Simulation summary

r²SCAN with HSE06's shift predicts that a-La0.91Zr0.09O1.545 (remark: a learned potential made the glass) has a calculated band gap energy by the Tauc method of 5.05 eV and a refractive index at 633 nm of 2.089. r²SCAN with HSE06's shift predicts that a-La0.79Y0.21OxNy (N/(N+O) = 0.38) (remark: a learned potential made the glass) has a calculated band gap energy by the Tauc method of 2.82 eV and a refractive index at 633 nm of 2.370. r²SCAN with HSE06's shift predicts that amorphous Ta59La36Hf5 oxide (remark: a learned potential made the glass) has a calculated band gap energy by the Tauc method of 5.12 eV and a refractive index at 633 nm of 2.061. r²SCAN with HSE06's shift gives a-Hf0.84La0.16OxNy (N/(N+O) = 0.19) (remark: a learned potential made the glass) a calculated band gap energy by the Tauc method of 3.92 eV and a refractive index at 633 nm of 2.213. r²SCAN with HSE06's shift gives a-Ge16Te84 (remark: a learned potential made the glass; this method failed a lab check: Tauc gap, between like materials) a calculated band gap energy by the Tauc method of 0.576 eV. r²SCAN with HSE06's shift gives amorphous Zr44Al37Ta19 oxide (remark: a learned potential made the glass) a calculated band gap energy by the Tauc method of 5.05 eV and a refractive index at 633 nm of 2.011. r²SCAN with HSE06's shift gives a-HfO2-Sc2O3-La2O3 (16.2 mol% Sc2O3 and 13.6 mol% La2O3, balance HfO2) (remark: a learned potential made the glass) a calculated band gap energy by the Tauc method of 5.46 eV and a refractive index at 633 nm of 2.087. r²SCAN with HSE06's shift predicts that a-Al0.95Hf0.05O1.525 (remark: a learned potential made the glass) has a calculated band gap energy by the Tauc method of 5.81 eV and a refractive index at 633 nm of 1.701. r²SCAN with HSE06's shift gives amorphous Ta75Hf10Zr8Ti7 oxide (remark: a learned potential made the glass) a calculated band gap energy by the Tauc method of 4.60 eV and a refractive index at 633 nm of 2.122. r²SCAN with HSE06's shift gives a-Al2O3-SiO2-K2O (41.3 mol% SiO2 and 12.7 mol% K2O, balance Al2O3) (remark: a learned potential made the glass) a calculated band gap energy by the Tauc method of 5.85 eV and a refractive index at 633 nm of 1.534. r²SCAN with HSE06's shift gives SiYBOx glass (Si:Y:B = 77:18:5) (remark: a learned potential made the glass) a calculated band gap energy by the Tauc method of 6.68 eV and a refractive index at 633 nm of 1.571. r²SCAN with HSE06's shift predicts that amorphous Al60Mg34Zr6 oxide (remark: a learned potential made the glass) has a calculated band gap energy by the Tauc method of 5.56 eV and a refractive index at 633 nm of 1.709. r²SCAN with HSE06's shift gives a-Ge13Se34Te53 (remark: a learned potential made the glass; this method failed a lab check: Tauc gap, between like materials) a calculated band gap energy by the Tauc method of 0.816 eV. r²SCAN with HSE06's shift gives a-TiO2-Al2O3-ZrO2-SiO2 (19.8 mol% ZrO2, 9.9 mol% Al2O3 and 5.5 mol% SiO2, balance TiO2) (remark: a learned potential made the glass) a calculated band gap energy by the Tauc method of 4.14 eV and a refractive index at 633 nm of 2.187. r²SCAN with HSE06's shift gives a-La0.49Hf0.26Ba0.25OxNy (N/(N+O) = 0.13) (remark: a learned potential made the glass) a calculated band gap energy by the Tauc method of 3.71 eV and a refractive index at 633 nm of 2.084. r²SCAN with HSE06's shift gives amorphous Si57Ba33Al10 oxynitride with 16% N (remark: a learned potential made the glass) a calculated band gap energy by the Tauc method of 5.22 eV and a refractive index at 633 nm of 1.698. r²SCAN with HSE06's shift gives a-ZnO-Ga2O3-WO3 (22.7 mol% Ga2O3 and 8.6 mol% WO3, balance ZnO) (remark: a learned potential made the glass) a calculated band gap energy by the Tauc method of 3.24 eV and a refractive index at 633 nm of 1.988. r²SCAN with HSE06's shift predicts that a-In0.59Sn0.31Zn0.1O1.605 (remark: a learned potential made the glass) has a calculated band gap energy by the Tauc method of 2.05 eV and a refractive index at 633 nm of 2.123. r²SCAN with HSE06's shift gives a-HfO2-Al2O3-ZrO2 (25.1 mol% ZrO2 and 14.3 mol% Al2O3, balance HfO2) (remark: a learned potential made the glass) a calculated band gap energy by the Tauc method of 5.31 eV and a refractive index at 633 nm of 2.045. r²SCAN with HSE06's shift predicts that a-Si0.38Ca0.35B0.27OxNy (N/(N+O) = 0.19) (remark: a learned potential made the glass) has a calculated band gap energy by the Tauc method of 5.66 eV and a refractive index at 633 nm of 1.687. r²SCAN with HSE06's shift gives a-Zr0.76Mg0.24O1.76 (remark: a learned potential made the glass) a calculated band gap energy by the Tauc method of 5.18 eV and a refractive index at 633 nm of 2.117. r²SCAN with HSE06's shift gives a-Sb40Se48Te12 (remark: a learned potential made the glass; this method failed a lab check: Tauc gap, between like materials) a calculated band gap energy by the Tauc method of 1.15 eV. r²SCAN with HSE06's shift gives amorphous Ge50Te30Se20 (remark: a learned potential made the glass; this method failed a lab check: Tauc gap, between like materials) a calculated band gap energy by the Tauc method of 0.446 eV. r²SCAN with HSE06's shift predicts that a-As30Ge24Te46 (remark: a learned potential made the glass; this method failed a lab check: Tauc gap, between like materials) has a calculated band gap energy by the Tauc method of 0.688 eV. r²SCAN with HSE06's shift gives amorphous Ta57Ti43 oxide (remark: a learned potential made the glass) a calculated band gap energy by the Tauc method of 4.26 eV and a refractive index at 633 nm of 2.223. r²SCAN with HSE06's shift predicts that a-Al2O3-SiO2-Na2O (42.2 mol% Al2O3 and 5.9 mol% Na2O, balance SiO2) (remark: a learned potential made the glass) has a calculated band gap energy by the Tauc method of 6.06 eV and a refractive index at 633 nm of 1.579. r²SCAN with HSE06's shift predicts that a-Al2O3-HfO2-Y2O3 (42.5 mol% HfO2 and 4.7 mol% Y2O3, balance Al2O3) (remark: a learned potential made the glass) has a calculated band gap energy by the Tauc method of 5.94 eV and a refractive index at 633 nm of 1.838. r²SCAN with HSE06's shift gives a-SiO2-Al2O3-B2O3-Na2O (22.3 mol% Al2O3, 14.4 mol% B2O3 and 7.2 mol% Na2O, balance SiO2) (remark: a learned potential made the glass) a calculated band gap energy by the Tauc method of 6.69 eV and a refractive index at 633 nm of 1.490. r²SCAN with HSE06's shift gives a-As18Ge50Se16Te16 (remark: a learned potential made the glass; this method failed a lab check: Tauc gap, between like materials) a calculated band gap energy by the Tauc method of 0.426 eV. r²SCAN with HSE06's shift predicts that a-La2O3-Ta2O5-HfO2-Al2O3 (29.1 mol% HfO2, 28.2 mol% Ta2O5 and 5.1 mol% Al2O3, balance La2O3) (remark: a learned potential made the glass) has a calculated band gap energy by the Tauc method of 5.19 eV and a refractive index at 633 nm of 2.050. r²SCAN with HSE06's shift predicts that a-Ga2O3-SiO2-In2O3-SnO2 (24.5 mol% Ga2O3, 19.6 mol% SnO2 and 15.4 mol% In2O3, balance SiO2) (remark: a learned potential made the glass) has a calculated band gap energy by the Tauc method of 3.25 eV and a refractive index at 633 nm of 1.816. r²SCAN with HSE06's shift gives a-Ge37Se63 (remark: a learned potential made the glass; this method failed a lab check: Tauc gap, between like materials) a calculated band gap energy by the Tauc method of 1.34 eV.